Calculated properties

MgBe4CN2 [R-3m] by diffusion Monte Carlo on cohesion (with LDA's fixed nodes) => DMC cohesive energy 4.90 eV atom⁻¹
LiBaBr3 [Cmcm] by diffusion Monte Carlo on cohesion (with LDA's fixed nodes) => DMC cohesive energy 3.72 eV atom⁻¹
Sr4As2O [I4/mmm] by diffusion Monte Carlo on cohesion (with LDA's fixed nodes) => DMC cohesive energy 3.99 eV atom⁻¹
ilmenite-type NaMgCl3 by diffusion Monte Carlo on cohesion (with LDA's fixed nodes) => DMC cohesive energy 3.52 eV atom⁻¹
3R-zirconium dichloride by diffusion Monte Carlo on cohesion (with LDA's fixed nodes) => DMC cohesive energy 4.89 eV atom⁻¹
SrMg2N2 [P-3m1] by diffusion Monte Carlo on cohesion (with LDA's fixed nodes) => DMC cohesive energy 3.72 eV atom⁻¹
rock-salt silver bromide [Fm-3m] by diffusion Monte Carlo on cohesion (with LDA's fixed nodes) => DMC cohesive energy 2.52 eV atom⁻¹ [lab value: cohesive energy 496.8 kJ/mol (298 K)]
pretulite (scandium phosphate) by diffusion Monte Carlo on cohesion (with LDA's fixed nodes) => DMC cohesive energy 6.25 eV atom⁻¹
Sc3SbS6 [R3] by diffusion Monte Carlo on cohesion (with LDA's fixed nodes) => DMC cohesive energy 4.76 eV atom⁻¹
C2H9N5Cl2 [P2_1/c] by diffusion Monte Carlo on cohesion (with LDA's fixed nodes) => DMC cohesive energy 3.95 eV atom⁻¹
CaBe2As2 [P-3m1] by diffusion Monte Carlo on cohesion (with LDA's fixed nodes) => DMC cohesive energy 3.58 eV atom⁻¹
α-tellurium dioxide [P4_12_12] by diffusion Monte Carlo on cohesion (with LDA's fixed nodes) => DMC cohesive energy 3.53 eV atom⁻¹ [lab value: cohesive energy 3.57 eV per atom (heats of formation)]
rhombohedral K2LiAlF6 [R-3m] by diffusion Monte Carlo on cohesion (with LDA's fixed nodes) => DMC cohesive energy 4.72 eV atom⁻¹
Ca2Y2BeN4 [I4/mmm] by diffusion Monte Carlo on cohesion (with LDA's fixed nodes) => DMC cohesive energy 5.29 eV atom⁻¹
RbSbO2 [C2/c] by diffusion Monte Carlo on cohesion (with LDA's fixed nodes) => DMC cohesive energy 3.92 eV atom⁻¹
silicon dichloride [Pnma] by diffusion Monte Carlo on cohesion (with LDA's fixed nodes) => DMC cohesive energy 3.63 eV atom⁻¹